Calculated properties

crystal & symmetry & case & method & remark & excess energy with respect to bulk at 0 K [eV atom⁻¹] & energy relative to bulk, normalised to the nominal surface area (T = 0 K) [J m-2] \\
\hline
Pt2Al3 & P-3m1 & free-standing 0.52 nm thick (0001) film, 5 atomic layers, both faces Al-terminated and cut 0.97 Å above the next Pt layer & r2SCAN meta-GGA & not checked against measurements & 0.602 & 1.57 \\
cubic HfN (hafnium nitride) & Fm-3m, no. 225 & free-standing (110) slab, 0.48 nm thick,, 3 atomic layers & PBEsol on rescaled r2SCAN geometries & not checked against measurements & 0.931 & 3.14 \\
tetragonal Os$_2$Al$_3$ & I4/mmm, no. 139 & free-standing (110) slab, 0.22 nm thick,, 1 atomic layer & r2SCAN meta-GGA & not checked against measurements; magnetic here, unlike the bulk, perhaps spuriously & 1.811 & 2.33 \\